Computed values

r2SCAN gives HfRbCsO3 (Cmcm, No. 63) a mean electron mass of 0.44 m_e. r2SCAN gives tetragonal barium dioxide (I4/mmm) a mean electron mass of 0.57 m_e.